Calculated properties

## gas-phase dissociation HfBr(NMe2) → HfBr + NMe2
CCSD(T)//ωB97X-D3(BJ) results
remark: not checked against measurements; the spin-orbit correction may lower a closed shell slightly too much
bond dissociation energy at 0 K: 4.21 eV

## gas-phase dissociation SiMe3(OPh) → SiMe2(OPh) + CH3
B2GP-PLYP-D3(BJ)//ωB97X-D3(BJ) results
remark: not checked against measurements
bond dissociation energy at 0 K: 3.91 eV